First-principles data

Calculations on the (10-10) face of La3Pd2CuAl3 (P-62m) (12.5 Å film) with r2SCAN+SOC (remark: doubtful: it includes the strain energy of another functional's geometry) yield a γ_surf of 1.15 J/m².

Calculations on the (010) face of YSc2Hf3N6 (C2/m) (14.4 Å film) with HSE06 (remark: doubtful: it includes the strain energy of another functional's geometry) yield a γ_surf of 3.14 J/m².

With vdW-DF2, we obtain for the (11-20) face of BeHgZn2S4 (R3m) (9.4 Å film) (remark: doubtful: it includes the strain energy of another functional's geometry) a γ_surf of 0.23 J/m².

With WC, we obtain for the (100) face of LaCuNiGe2 (I-4m2) (4.2 Å film) (remark: doubtful: it includes the strain energy of another functional's geometry) a γ_surf of 1.55 J/m².

With PET-OMat-S (machine-learned potential), we obtain for the (110) face of Pt5PdCu4 (P4/mmm) (3.9 Å film) a γ_surf of 1.81 J/m².

With GGA-PBEsol, we obtain for the (100) face of Ba6PdAg5 (Cmmm) (8.4 Å film) a γ_surf of 0.48 J/m².

Calculations on the (100) face of ScZrTiAl (P4/nmm) (8.3 Å film) with GGA-PBEsol yield a γ_surf of 1.68 J/m².

With GGA-PBEsol, we obtain for the (110) face of Nb2VMo (Fm-3m) (6.7 Å film) a γ_surf of 2.66 J/m².

With r²SCAN, we obtain for the (001) face of FeTeO3F (P2_1/c) (12.3 Å film) (remark: not the ground state) a γ_surf of 1.27 J/m².

With HSE06, we obtain for the (110) face of YWC2 (Pnma) (5.8 Å film) (remark: doubtful: it includes the strain energy of another functional's geometry) a γ_surf of 2.38 J/m².

With MS-PBEl, we obtain for the (100) face of Mo2CoB2 (Immm) (11.0 Å film) (remark: doubtful: it includes the strain energy of another functional's geometry) a γ_surf of 4.07 J/m².

Calculations on the (101) face of PdIn4 (P4/nbm) (8.5 Å film) with MACE-MPA-0 (machine-learned potential) yield a γ_surf of 0.52 J/m².

With GGA-PBEsol, we obtain for the (110) face of Ti2ZnAl (P4/mmm) (9.9 Å film) a γ_surf of 1.91 J/m².

Calculations on the (100) face of Ca2Pd2Au3 (C2/m) (13.4 Å film) with GGA-PBEsol yield a γ_surf of 0.98 J/m².

With PET-MAD-S 1.6 (machine-learned potential), we obtain for the (010) surface of IrIn (C2/m) (8.9 Å film) a γ_surf of 1.33 J/m².

Calculations on the (010) face of SrPd2Al (Pmmn) (13.8 Å film) with mBEEF (remark: doubtful: it includes the strain energy of another functional's geometry) yield a γ_surf of 1.04 J/m².